When Fe on In's site near the interface of amorphous Al2O3 on bixbyite In2O3(001) (3.7 Å into the bixbyite In2O3 from interface 1) is calculated with DFT-r2SCAN (remark: one site in one model; shallow levels aren't counted), the stable charge with the Fermi level at the VBM of bixbyite In2O3 is 1 e and the stable charge with the Fermi level at the CBM of bixbyite In2O3 is 0.00 e.
When silicon on the hafnium site paired with nitrogen on the oxygen site in monoclinic HfO2 in P2_1/c, #14 (ground-state structure at each charge state q) is calculated with DFT-r2SCAN (remark: the supercell may bias an open shell's anisotropy; not checked against measurements), the lowest principal value of the elastic dipole (positive if it expands the crystal) (charge +2, Fermi level at the valence band top) is -9.2 eV, the middle principal value of the elastic dipole (positive if it expands the crystal) (charge +2, Fermi level at the valence band top) is 2.2 eV and the highest principal value of the elastic dipole (positive if it expands the crystal) (charge +2, Fermi level at the valence band top) is 15.2 eV.
We ran PBEsol on HSE06 geometries on Tc on Ga's site in InGaZnO4 in P2/m (Ga and Zn ordered in rows, charge +3, spin 1/2, about Cs symmetry, nucleus: In with 6 O at 2.11 to 2.37 Å, 3.7 Å from the atom with the most spin, mean of 2 alike) and found that its net spin on the atom (in its Voronoi cell) is 0.002 electrons.
When the recoil ejection of Ge from the surface of bare Ge(111), with adatoms and rest atoms (2×2) (kick along the outward normal to the Ge atom, which has 3 Ge-Ge bonds to the surface and lies 0.73 Å below the highest atom, 1.66 nm² cell at 0 K) is calculated with RPBE on r2SCAN geometries (remark: the same calculation in r2SCAN missed its lab check on differences between elements' cohesive energies), the frozen-atom removal energy (to take neutral Ge far away with every atom frozen) is 4.43 eV.
When germanium on the silicon site paired with germanium on the silicon site in α-quartz SiO2 (charge -1, spin 1/2, about C1 symmetry, nucleus: O with 1 Si at 1.60 Å and 1 Ge at 1.75 Å, 3.31 Å from the atom with the most spin) is calculated with DFT-HSE06 (remark: this charge is never the stable one), the isotropic ¹⁷O hyperfine coupling a is -41.5 MHz, the axial ¹⁷O hyperfine coupling b (A∥ = a + 2b) is -2.03 MHz, the quadrupole coupling eQVzz/h of ¹⁷O is -6.64 MHz, the field-gradient asymmetry η is 0.26, the net spin on the atom (in its Voronoi cell) is 0.034 electrons and the net s spin on the atom (in its PAW sphere) is 0.004 electrons.
We ran HSE06 + transition-state theory with a kT/h prefactor on a threefold-coordinated Si with two O and one Si neighbours and an unpaired dangling bond, near the SiO2/Si(001) interface (model 2) (0.9 Å into the amorphous SiO2 from interface 1, total charge 0, reaction: Si-H + H2O → Si-OH + H2) (remark: one path at one site in one model; the products have a lower arrangement; not checked against measurements) and found that its log10 of the zero-point-corrected reverse rate per second (at 125 °C) is -4.4 and its log10 of the zero-point-corrected reverse rate per second (at 400 °C) is 2.9.
When the reaction Hf(NMe2)4 → C8H23HfN4* + H* (by C-H scission; Hf(NMe2)4 = tetrakis(dimethylamido)hafnium) at a full inhibitor layer of pyrrole (bound by pyrrole → C4H4N* + ½ H2; 4.7 per nm²) on bare W(110) (1.48 nm² cell) is calculated with optB88-vdW//r2SCAN+rVV10 (remark: not checked against measurements; an unconfirmed saddle), the transition-state energy (relative to the separated reactants) is 0.82 eV, the activation barrier (from the adsorbed state) is 2.10 eV and the shift of the transition-state energy by the inhibitor (inhibited less uninhibited surface, each at its best site) is 3.75 eV.
When silicon dangling bond backed by one germanium, one oxygen and one silicon atom near the interface of HfO2/SiO2 on Si0.5Ge0.5(001) strained to the silicon lattice (0.4 Å deep in Si0.5Ge0.5 from interface 4, the bottom (001) face of Si0.5Ge0.5 in contact with SiO2) is calculated with DFT-HSE06 (remark: one site in one model), the net spin moment (charge state -1) is 0.00 μB, the length of the Si atom's shortest bond, to O (charge state -1) is 1.695 Å and the intrinsic atomic orbital (IAO) charge of the Si atom (charge state -1) is 0.24 e.
We ran LDA on r2SCAN+rVV10 geometries on tetragonal (P4mm) PbTiO3(001) sandwiched between short-circuited Pt(001) electrodes (9 cation planes thick, ending in TiO2, fcc Pt strained to fit the film, abrupt single-domain model) (remark: the same calculation in r2SCAN+rVV10 missed its lab check; the film is so thin that its interfaces distort its middle; a band edge is near the Fermi level in r2SCAN+rVV10, so carriers may spill into the film; includes any change in the interface's bonding) and found that its change in the electron barrier on polarization switching (pointing away from the electrode minus toward it) is 0.61 eV.
When the gas-phase reaction InF2Cl → InF2 + Cl is calculated with a collision-limit estimate on PBE0-D3(BJ) (remark: not checked against measurements), the log10 of an upper bound on the high-pressure rate constant in s⁻¹ (200 °C) is -21.5, the log10 of an upper bound on the high-pressure rate constant in s⁻¹ (300 °C) is -14.9 and the log10 of an upper bound on the high-pressure rate constant in s⁻¹ (400 °C) is -10.2.
We ran ωB97M(2) with measured sublimation enthalpies on the reaction Ir(CH2CHCHCH2)Cp(g) + 81/8 O2(g) → Ir(s) + 9 CO2(g) + 13/4 H2(g) + 9/4 H2O(g) (remark: the same calculation in ωB97M-V missed its lab check) and found that its reaction enthalpy at 298 K is -43.62 eV.
We ran rev-vdW-DF2 on the reaction CH3CCHC(CH2)O* → CH3CCHCCH2* + O* on Si-terminated NiSi2(111) (remark: this method missed its lab check; the barrier may be too low, as DFT didn't follow the whole path) and found that its activation barrier from the adsorbed reactant is 0.89 eV.
When the reaction CH2C(C)C(CH2)CH2* + O* → CH2C(C)C(CH)CH2* + OH* on Ru(10-15) is calculated with r2SCAN+rVV10//rev-vdW-DF2 (remark: not checked against measurements), the reaction energy (each species adsorbed separately) is 0.17 eV.
When gallium on the silicon site in hafnon (HfSiO4) is calculated with DFT-r2SCAN, the Bader charge of the Ga atom (defect charge -1) is 1.97 e and the Bader charge of the Ga atom (defect charge -3) is 1.23 e.
We ran DFT-HSE06 on wz-AlN with a cation-site Y concentration of 25% (stress-free, Al36Y12N48 SQS supercell, one configuration) (remark: this method missed its lab check) and found that its calculated band gap (counting any defect levels) is 4.17 eV.
We ran PBEsol + Landauer transport on the hcp Ru(0001) / 15.9 O atoms per nm² / fcc Rh(111) junction (listed bottom to top, strain ≤ 0.3%, close-packed rows parallel) (remark: the same calculation in r2SCAN missed its lab check on sharp joins of pure metals; an idealized interface) and found that its specific resistance is 0.707 fΩ m², its mean electron reflection probability (incident from the lower Ru) is 52.3 %, its mean electron reflection probability (incident from the upper Rh) is 62.6 % and its Landauer conductance per area is 0.8129 ×10¹⁵ S/m².
We ran PBE0-D3(BJ)//ωB97X-D3(BJ) on the gas-phase ion-pair formation e⁻ + dmap → (CH3)2NCH2CHCH3⁺ (rearranged) + O⁻ + e⁻ (parent molecule: 1-dimethylamino-2-propoxyl radical) (remark: not checked against measurements) and found that its thermochemical threshold energy at 0 K is 7.56 eV.
We ran LAK on r2SCAN geometries on InP (F-43m) with Mg on 6.25% of the In sites (1.2×10²¹ cm⁻³) (periodic array of neutral dopants, at the undoped r2SCAN+rVV10 lattice, no spin-orbit coupling) (remark: not checked against measurements) and found that its Fermi level below the valence band edge is 0.239 eV and its Fermi level below the conduction band edge is 1.940 eV.
When a w-Al0.67Sc0.33N(0001) capacitor (Al(111) electrodes, shorted, V = 0) (8 cation planes thick, ordered alloy with zigzag chains of the rarer cation, fcc Al strained to fit the film, abrupt single-domain model, with 2/3 N added for each outermost cation at its top interface, polarized away from the top interface) is calculated with RPBE on r2SCAN+rVV10 geometries (remark: not checked against measurements; an electrode reconstructed; an electrode reconstructed in the reference capacitor; includes any change in the interface's reconstruction), the energy change from the stoichiometric interface (relative to N2 at 0 K, uncorrected) is -1.80 eV per N added.
When the reaction N-H* + Ru(acac)3 → N-Ru(acac)2* + Hacac (Ru(acac)3 = tris(acetylacetonato)ruthenium) at a full inhibitor layer of acetic acid (bound by AcOH + NH2* → C2H3O2* + NH3; 4.3 per nm²) on amorphous Si3N4 surface with 4.3 NH2 nm⁻² and 4.3 NH nm⁻² (1.16 nm² periodic slab, gas held at 10 Pa) is calculated with transition-state theory on rev-vdW-DF2//r2SCAN+rVV10 (remark: not checked against measurements; crowded by its periodic images; from a constrained structure, not a true saddle; its edge-sharing tetrahedra may be unusually reactive; one patch of a glass that a learned potential made; the final products' energy is unknown; the slab has a lower form; with estimated vibrations), the log10 of the net rate per site in s⁻¹, ignoring competing reactions (150 °C) is -43.1, the log10 of the net rate per site in s⁻¹, ignoring competing reactions (250 °C) is -35.6 and the log10 of the net rate per site in s⁻¹, ignoring competing reactions (350 °C) is -30.5.
We ran DFT-PBEsol on LaOs2Si2 in I4/mmm, #139 (cell and coordinates from the r²SCAN meta-GGA) and found that its product ρλ of resistivity and mean free path (constant mean free path, along a) is 22.0 ×10⁻¹⁶ Ω m², its product ρλ of resistivity and mean free path (constant mean free path, along c) is 9.47 ×10⁻¹⁶ Ω m² and its product ρλ of resistivity and mean free path (constant mean free path, from the conductivity's mean over directions) is 15.3 ×10⁻¹⁶ Ω m².
We ran LAK on r2SCAN geometries on an O atom (bonded to 2 In, 1 Ga and 1 Zn; 3.57 Å from the defect) at interstitial H (charge -1; as a hydroxyl; nearest metals In at 2.3 Å, Zn at 2.5 Å, In at 2.6 Å, Zn at 2.8 Å and In at 2.9 Å) in a-In–Ga–Zn–O with cation ratio In:Ga:Zn = 4:2:3 (remark: such values missed their lab check; a learned potential made the glass; metals trap two of the electrons, and in HSE06 such forms are almost never as stable as charge +1; includes a lasting rearrangement of the glass; the sign means little, as η is near 1) and found that its quadrupole coupling C_Q of ¹⁷O is 1.91 MHz.
We ran r2SCAN+rVV10 on the reaction F* + BF2* → BF3 (ligand's removal by a reducing agent's fragment; following BF3 → BF2* + F*; the grafted B is bonded to two Mo of the surface) on adsorbate-free Mo(110) (periodic surface cell, 1.12 nm²) and found that its zero-point correction to the activation barrier is 0.00 eV and its zero-point correction to the reaction energy (to the separated products) is 0.06 eV.
When the coherent twin boundary on (111) in ZnSe in F-43m (a rotation twin, under 3% compressive strain along the plane's normal, counting the work against that constant stress, repeated every 35 Å) is calculated with TASK on r2SCAN geometries (remark: not checked against measurements; a shift away from the gap comes only from the repetition), the calculated band gap narrowing is -0.016 eV, the valence band edge relative to the perfect crystal's is -0.005 eV and the conduction band edge relative to the perfect crystal's is 0.011 eV.